Calculations on an O atom (neighbours Ga at 1.82 Å (which has 4 O), In at 2.17 Å (6 O), Ga at 2.24 Å (5 O); 3.92 Å from the defect) at an O vacancy (charge +2; the missing O was bonded to 2 Ga and 1 Zn; nearest metals Ga at 2.2 Å, Zn at 2.5 Å, Ga at 2.9 Å, Ga at 3.0 Å and Ga at 3.2 Å) in amorphous multicomponent oxide with In, Ga and Zn cations in a mole ratio of 1:4:1 with HSE06 on r2SCAN geometries (remark: such values missed their lab check; a learned potential made the glass; includes a lasting rearrangement of the glass) yield an oxygen-17 quadrupolar coupling C_Q of 4.72 MHz and an asymmetry parameter η of the electric field gradient tensor of 0.29.
With harmonic transition-state theory on optB88-vdW//rev-vdW-DF2, we obtain for the reaction H2* → 2 H* on Si-terminated NiSi2(111) precovered with 13.0 Ni per nm² (1.15 nm² cell) (remark: the same calculation in rev-vdW-DF2 missed its lab check on clean surfaces' barriers) a log10 of the forward rate coefficient in s⁻¹ at 200 °C of 8.0, a log10 of the forward rate coefficient in s⁻¹ at 300 °C of 8.8, a log10 of the forward rate coefficient in s⁻¹ at 400 °C of 9.4, a log10 of the site-normalized backward rate constant in s⁻¹ at unit coverages, 300 °C of 12.5 and a log10 of the reactive sticking coefficient at 300 °C of -1.9.
Calculations on a single Ag adatom on hydroxylated monoclinic HfO2(-111), with 2.3 terminal OH and 2.3 bridging OH per nm² (unreacted with the surface) with rev-vdW-DF2 (remark: the same calculation in r2SCAN+rVV10 missed its lab check) yield an E$_{b}$ = E$_{slab}$ + E$_{atom}$ − E$_{slab}$+atom of 0.62 eV.
With HISS, we obtain for Cu in an interstitial position (Cu$_{i}$) in α-aluminum oxide (μ$_{tot}$(q = +3) = 2 μB, μ$_{tot}$(q = +2) = 1 μB) (remark: such values missed their lab check) a luminescence band width at 0 K for capture of an electron by the defect with charge +3 of 0.76 eV.
With optB88-vdW//rev-vdW-DF2, we obtain for the reaction Mo(N(CH3)2)2* → Mo(CH3NCH2)(N(CH3)2)* + H* on Mo/Si-terminated tetragonal MoSi2(110) (remark: the same calculation in rev-vdW-DF2 missed its lab check; the barrier may be too low, as DFT didn't follow the whole path) an energy barrier for the surface reaction from the adsorbed initial state of 0.69 eV.
With PBEsol, we obtain for the band of the Ge-Si stretch of SiH3 bonded to Ge (one mode per cell) at the reacting site after the step SiH4(g) → SiH3* + H* (at neighbouring atoms of two dimers in one row (bare Ge and bare Ge)) on silicon (001) (clean, 2x1 reconstruction) (2.4 nm² per periodic cell) (remark: not checked against measurements; the product may have lower forms) a per-cell infrared absorption intensity for light polarized normal to the surface of 0.0 km/mol.
With RPBE ΔSCF on r2SCAN+rVV10 geometries, we obtain for an O atom (bonded to C, and to Cu of the surface) of intact adsorbed acetic acid on bare Cu(100) slab (surface coverage 0.99 nm⁻²) (remark: not checked against measurements) a BE(O 1s) + Φ(adsorbate-free surface) − BE(O 1s, O bonded to C in AcOH gas) of -1.51 eV.
Calculations on RuO(cymene) adsorbed on Ru(10-11) (cymene: p-cymene) with optB88-vdW//rev-vdW-DF2 (remark: the same calculation in rev-vdW-DF2 missed its lab check; an adsorbate's ring lies on the surface, and has nearly left its metal) yield a formation energy taking Ru(s), CH$_{4}$(g), H$_{2}$O(g) and H$_{2}$(g) as the reference states of 6.39 eV.
Calculations on the gas-phase reaction LaCp2(iBu) → LaCp2 + iBu with a collision-limit estimate on ωB97M(2)//PBE0-D3(BJ) (remark: not checked against measurements) yield an upper limit of log10 k∞ (k∞ in s⁻¹) at 200 °C of -8.9, an upper limit of log10 k∞ (k∞ in s⁻¹) at 300 °C of -3.7 and an upper limit of log10 k∞ (k∞ in s⁻¹) at 400 °C of -0.1.
Calculations on Te on O's site in alpha-quartz SiO2 in P3221 (charge +1, spin 1/2, about C1 symmetry, nucleus: O with 2 Si at 1.60 to 1.62 Å, 3.07 Å from the atom with the most spin) with HSE06 yield a spin-up minus spin-down p occupation in the atom's PAW sphere of 0.014 electrons.
With LAK on r2SCAN geometries, we obtain for a Ga atom (bonded to 4 O; 3.34 Å from the defect) at an O vacancy (charge 0; the missing O was bonded to 2 Ga and 1 Zn; nearest metals Zn at 1.5 Å, Ga at 1.6 Å, Ga at 2.5 Å, Zn at 3.0 Å and Ga at 3.3 Å) in a-GaZnO (Ga:Zn = 1:1) (remark: such values missed their lab check; a learned potential made the glass) a ⁷¹Ga QCC (C_Q) of -10.7 MHz.
Calculations on a regular As-As bond near the Al$_{2}$O$_{3}$/As-terminated GaAs(001) interface (1.5 Å into the GaAs from interface 2, the lower As-terminated (001) face of GaAs against Al2O3, total charge 0, reaction: among the atoms of As-As + H2, a step that breaks As-As, As-H, As-H, O-Al and Al-H and forms As-H, As-H and As-H) with HSE06 (remark: one path at one site in one model; a more direct path may be much lower; an end point may not be fully relaxed; more than one step, with one saddle converged; not checked against measurements) yield a ΔE‡ (forward) of 0.93 eV and a reverse barrier of 1.23 eV.
With PBEsol, we obtain for Mg impurity at the Σ9 (221)[1-10] symmetric tilt grain boundary in face-centered cubic Rh (1 solute atom per 0.87 nm²) (remark: only its sign in r2SCAN was checked against measurements) a change in ideal work of separation per segregant atom, Rice-Wang thermodynamic model, segregant at its most favourable site on either fracture surface (negative if embrittling) of -1.05 eV.
Calculations on an O atom (bonded to 2 Ga and 1 Zn at 1.84 to 2.16 Å) in amorphous Ga-Zn oxide (Ga:Zn = 5:1) (defect-free, quenched sample 7) with r²SCAN (remark: such values missed their lab check; a learned potential made the glass) yield an oxygen-17 quadrupolar coupling C_Q of 5.73 MHz and an asymmetry parameter η of the electric field gradient tensor of 0.07.
With CCSD(T)//ωB97X-D3(BJ), we obtain for the gas-phase addition of NH$_{3}$ to CrO$_{2}$Cl$_{2}$ to form Cr(NH$_{2}$O)(OH)Cl$_{2}$ (remark: not checked against measurements; part of the path wasn't followed, so the barrier may be higher; its basis overbinds saddles with such heavy atoms, so the barrier is probably too low) an enthalpy change from the isolated reactants to the transition state of step 2 of 2 on the S = 1 surface at 298 K of 80.7 kJ/mol.
Calculations on an O atom (bonded to 2 In and 2 Zn at 1.91 to 2.20 Å) in amorphous In-Ga-Zn oxide (In:Ga:Zn = 2:1:2) (defect-free, quenched sample 7) with r²SCAN (remark: such values missed their lab check; a learned potential made the glass) yield an oxygen-17 quadrupolar coupling C_Q of -2.19 MHz and an asymmetry parameter η of the electric field gradient tensor of 0.34.
Calculations on the etch step (*NH)2(*O)SiF + HF(g) + HF(g) → (*NH)(*O)SiF2 + *NH2 + HF(g) (HF breaking the Si-N back bond, with a second HF as the proton's relay) on amorphous Si$_{2}$N$_{2}$O surface bearing 1.7 NH$_{2}$ groups, 3.4 OH groups and 3.4 NH groups per square nanometer (Si site with initial bond lengths Si–F 1.59 Å, Si–O 1.64 Å, Si–N 1.69 and 1.71 Å, 1.71 Å bond cleaved, 1.18 nm² cell) with RPBE//r2SCAN+rVV10 (remark: not checked against measurements; its edge-sharing tetrahedra may be unusually reactive; one patch of a glass that a learned potential made; one site of one small amorphous model; the surface is metastable, as it has a lower form) yield a ΔE$_{rxn}$ with reactants and products at infinite separation of -0.72 eV, an energy of the adsorbed products relative to the separated reactants of -0.88 eV and a desorption energy E$_{des}$ of the volatile product of 0.16 eV.
Calculations on an O atom (bonded to 2 In and 1 Ga; 3.31 Å from the defect) at an O vacancy with one H 2.2 Å away (charge -1; as H on metal; the missing O was bonded to 4 In; the metals nearest to the vacant site are In at 1.8 Å, In at 2.0 Å, In at 2.4 Å, In at 2.6 Å and In at 3.7 Å) in amorphous multicomponent oxide with In, Ga and Zn cations in a mole ratio of 3:1:1 with HSE06 on r2SCAN geometries (remark: such values missed their lab check; a learned potential made the glass; it may ionize in a larger cell; metals trap two of the electrons, and in HSE06 such forms are almost never as stable as charge +1) yield an oxygen-17 quadrupolar coupling C_Q of 4.64 MHz.
With optB86b-vdW on r2SCAN geometries, we obtain for Sb in an interstitial position (Sb$_{i}$) in tetragonal Ta$_{4}$N$_{3}$ (tantalum nitride) in I4/mmm, #139 (ordered-vacancy NaCl-type structure) (remark: not checked against measurements) an E$_{sol}$(Sb) vs. bulk Sb of 7.66 eV.
With r2SCAN+rVV10, we obtain for the Na adatom on single-layer 1T-HfS$_{2}$ (remark: may depend on the cell and k-mesh) a distance to the closest S atom at the transition state for the easiest surface hop of 2.68 Å, a vertical distance above the clean surface's outermost atom at the saddle of the minimum-barrier hop of 1.93 Å, a net Bader charge at the saddle point of the lowest-energy hopping path of 0.91 e and an absolute Hirshfeld spin moment of the adatom at the saddle point of the easiest hop of 0.00 μB.
With HSE06, we obtain for the complex formed by Si on the C site and a substitutional Ti impurity at the Si site (Si$_{C}$–Ti$_{Si}$) in 4H-silicon carbide (most stable geometry for each charge state) (remark: not checked against measurements) a (0/−) charge transition level above the VBM of 2.93 eV, a dε(0/-1)/dP, referenced to the VBM of 9 meV/GPa and a pressure coefficient of the (0/-1) transition level relative to the conduction band, as depth below the CBM of -7 meV/GPa.
Calculations on the homogeneous gas reaction Nb(CH$_{3}$O)$_{5}$ + O → Nb(CH$_{3}$O)$_{4}$(HCHO) + OH (abstraction by O) with r2SCAN-D4//ωB97X-D3(BJ) (remark: the same calculation in ωB97M-V missed its lab check on activation energies; the saddle lies below the separated products) yield a ΔH‡(298 K) relative to separated reactants on the triplet surface of -83.4 kJ/mol.
With r²SCAN, we obtain for Pt in solid solution in hexagonal tantalum mononitride in P-62m, #189 (element-rich limits at μ$_{i}$ = μ$_{i}$(pure element) or where a vacancy formation energy reaches zero, other compounds neglected) (remark: not checked against measurements; may not be converged with the cell's size; this route is in doubt) a Ta-rich equilibrium activation enthalpy of interstitial diffusion, with its most stable site as the zero of energy of 6.74 eV and a N-rich equilibrium activation enthalpy of interstitial diffusion, with its most stable site as the zero of energy of 9.44 eV.
Calculations on a HfSSe (S-Hf-Se from the bottom) on ZrS$_{2}$ bilayer in AbC BcA stacking (stacking order: bottom → top, anions: uppercase, in-plane lattices: strained to match) with optB86b-vdW (remark: not checked against measurements) yield a calculated energy band gap of 0.4 eV.
With r2SCAN+rVV10, we obtain for a Pd monomer on Ti(0001) (remark: this method missed its lab check on metal adatoms) an E$_{b}$ of the adatom relative to the free atom (negative = bound) of -4.982 eV.
With r2SCAN + a Boltzmann size-effect model, we obtain for orthorhombic Ta$_{3}$B$_{4}$ (tantalum boride) in Immm, #71 (single-crystalline, (111) top surface, in-plane current with I ⟂ [1-10], specularity parameter p = 0 at all surfaces) (remark: not checked against measurements; its bulk resistivity comes from a calculation that missed its lab check) a thin-film resistivity at 295 K and 5 nm thickness of 22.6 micro-ohm cm, a thin-film resistivity at 295 K and 10 nm thickness of 17.1 micro-ohm cm and a thin-film resistivity at 295 K and 20 nm thickness of 14.1 micro-ohm cm.
With DD-r2SCAN, we obtain for the complex formed by a substitutional O impurity at the N site and a substitutional S impurity at the N site (O$_{N}$–S$_{N}$) in hexagonal gallium(III) nitride (μ$_{tot}$(q = +1) = 1 μB, μ$_{tot}$(q = 0) = 0 μB) (remark: one charge is never the lowest (negative U); the pair isn't bound at some charges; one vibration describes it poorly; from an extrapolated curve; such values missed their lab check) a Huang-Rhys parameter for charge state 0, from the relaxed geometry of charge state +1 of 28.
Calculations on Mo impurity at the Σ9 (114)[1-10] symmetric tilt grain boundary in face-centered cubic Ir (1 solute atom per 1.25 nm²) with RPBE (remark: the same calculation in r2SCAN missed its lab check) yield a ΔE$_{seg}$ for the most stable segregation site, bulk Ir substitutional reference (negative = attractive) of -0.33 eV.
Calculations on the reaction SiH3N(CH3)2* → N(CH3)2* + SiH3* on Ni-terminated δ-Ni2Si(100) (axes b < a < c) precovered with 13.4 Si per nm² (slab cell with a surface area of 1.05 nm²) with harmonic transition-state theory on r2SCAN+rVV10//rev-vdW-DF2 (remark: the same calculation in rev-vdW-DF2 missed its lab check on clean surfaces' barriers; the surface itself rearranges; may be too fast, as any rise to the separated fragments isn't counted) yield a log10 of the forward rate coefficient in s⁻¹ at 200 °C of 7.4, a log10 of the forward rate coefficient in s⁻¹ at 300 °C of 8.3, a log10 of the forward rate coefficient in s⁻¹ at 400 °C of 8.9 and a log10 of the reactive sticking coefficient at 300 °C of -0.1.
With r2SCAN-D4 on a saddle from the learned potential OrbMol-v2, we obtain for the exchange reaction RhCl(PF3)2(g) + SiH(CH3)3(g) → RhH(PF3)2(g) + SiCl(CH3)3(g) (remark: not checked against measurements; DFT didn't confirm this saddle) an electronic energy of the transition state for step 1 of 2 on the singlet pathway relative to the separated reactants of -106.6 kJ/mol.
Calculations on an ordered monolayer of the amine C10H6F17N (R-NH2 → RNH2*, R = 1H,1H,2H,2H-perfluorodecyl) on adsorbate-free Pt(111) surface (molecules packed at 3 per nm², 1 to a cell) with BEEF-vdW on rev-vdW-DF2 geometries (remark: this kind of calculation missed its lab check; such changes were mostly too negative) yield a Φ$_{coated}$ − Φ$_{uncoated}$ of -1.24 eV.
With r2SCAN + T-matrix, we obtain for V on Ga's site in beta-Ga2O3 in C2/m (octahedral Ga site, charge +2) (remark: not checked against measurements; the defect's scattering is probably a little low; a charged defect's resonance can depend on the cell's size; the change in the bonds probably reaches beyond the atoms calculated) a lowest phonon scattering resonance frequency (sharp or broad) from phase-shift analysis of 3.1 THz.